{"compound": "monoclinic Ga₄CdO₇", "space_group": "C2/c", "system": "mercury atom occupying a gallium lattice site (HgGa) (site 2 of 2), 1 in 8", "method": "DFT-LDA", "remark": "doubtful: it includes the strain energy of another functional's geometry", "ΔE_sub [eV]": 6.13}
{"compound": "L12 Ni3Fe", "space_group": "Pm-3m", "system": "Pd substituting for Fe, 1 in 8", "method": "r²SCAN+rVV10", "ΔE_sub [eV]": 0.83}
{"compound": "tetragonal In₄NAs₃", "space_group": "P4̄m2", "system": "silicon atom occupying a nitrogen lattice site (SiN), 1 in 4", "method": "GGA-PBEsol", "ΔE_sub [eV]": -0.04}
{"compound": "tetragonal CuY₂Ca", "space_group": "P4/mmm", "system": "lithium atom occupying a copper lattice site (LiCu), 1 in 8", "method": "HSE06 hybrid DFT", "ΔE_sub [eV]": 0.76}